| Formula | Space group | Theory | ρ [g/cc] | ΔE vs. competing phases [meV atom⁻¹] | Atomization energy per atom [eV per atom] | Density of states at the Fermi energy [per eV per atom] |
|---|---|---|---|---|---|---|
| Co<sub>3</sub>In<sub>2</sub>O<sub>8</sub> | No. 12 | r2SCAN meta-GGA | 6.58 | 7 | 4.68 | 0.25 |